CdGeAsP (Cc) / DFT (r2SCAN) / hole effective mass at 19 degrees from the direction perpendicular to the ab plane 0.13 mₑ / hole mass along the b-axis 0.43 mₑ / valence-band hole effective mass at an angle of 19° to a 0.47 mₑ